Simulation summary

At the DFT-r2SCAN level, the (3-2-12) surface of Ba7Al(BO3)6 (R-3) (ending in 2 O (out of 3 O) over O (out of 3 O) and B) shows an outer atoms move out from slab middle (O) of -0.33 Å. At the DFT-r2SCAN level, the (100) surface of SnB2S4 (P21/c) (ending in S over Sn) shows an outer atoms move out from slab middle (S) of 0.03 Å. According to DFT-r2SCAN, a (0001) slab of trigonal Zr10Ga6N (P-31m) (outermost layer a half layer of Zr, subsurface 3 Ga) has an outer atoms move out from slab middle (Zr) of -0.06 Å. According to DFT-r2SCAN, a (131) slab of monoclinic Sc5Se6 (C2/m) (outermost layer Sc5Se6, subsurface Sc5Se6) has an outer atoms move out from slab middle (Sc) of -0.22 Å. According to r2SCAN+rVV10, the (100) surface of Ga7AlSb8 (F-43m) (ending in half a plane of Ga over 4 Sb) has an outer atoms move out from slab middle (Ga) of -1.31 Å. At the DFT-r2SCAN level, a (112) slab of orthorhombic Mn3Co (Immm) (outermost layer Mn3Co, subsurface Mn3Co) shows an outer atoms move out from slab middle (Mn) of 0.02 Å and an outer atoms move out from slab middle (Co) of -0.13 Å. At the r2SCAN+U level, a (0001) slab of ilmenite-type NiMnO3 (outermost layer Ni, subsurface 3 O) shows an outer atoms move out from slab middle (Ni) of -0.41 Å. At the DFT-r2SCAN level, the (102) surface of CaCuSi4O10 (P4/ncc) (ending in O over O and Cu) shows an outer atoms move out from slab middle (O) of -0.09 Å. At the DFT-r2SCAN level, a (0001) slab of hexagonal Ir2Al5 (P63/mmc) (outermost layer a half layer of Al, subsurface 3 Al) shows an outer atoms move out from slab middle (Al) of -0.04 Å. According to DFT-r2SCAN, a (01-12) slab of calcite-type AlBO3 (R-3c) (outermost layer a half layer of BO, subsurface O) has an outer atoms move out from slab middle (B) of -0.52 Å and an outer atoms move out from slab middle (O) of -0.14 Å. According to DFT-r2SCAN, a (0001) slab of delta2-MoN (outermost layer a half layer of N, subsurface Mo) has an outer atoms move out from slab middle (N) of -0.28 Å. According to DFT-r2SCAN, the (011) surface of Zr3InC (Cmcm) (ending in Zr over Zr and Zr) has an outer atoms move out from slab middle (Zr) of -0.24 Å. At the DFT-r2SCAN level, a (112) slab of tetragonal Sr2Pt4Al3Sn (P-4m2) (outermost layer Al, subsurface Pt) shows an outer atoms move out from slab middle (Al) of -0.36 Å. At the DFT-r2SCAN level, the (010) surface of LiLa2SbO6 (P21/c) (ending in O over O) shows an outer atoms move out from slab middle (O) of -0.26 Å. At the DFT-r2SCAN level, a (110) slab of pyrite CuTe2 (outermost layer a half layer of Te, subsurface CuTe, Te and CuTe) shows an outer atoms move out from slab middle (Te) of 0.03 Å. According to DFT-r2SCAN, a (001) slab of orthorhombic LiHSeO3 (P212121) (outermost layer O, subsurface H) has an outer atoms move out from slab middle (O) of -0.10 Å.